Simulation summary

We ran DFT (r2SCAN) on HfIrNiSn (space group F-43m) and found that its permittivity at 633 nm (ε1) is 11 and its permittivity at 633 nm (ε2) is 15.
When AuBiLi2 (space group F-43m) is calculated with DFT (r2SCAN), the permittivity at 633 nm (ε1) is 7.3 and the permittivity at 633 nm (ε2) is 12.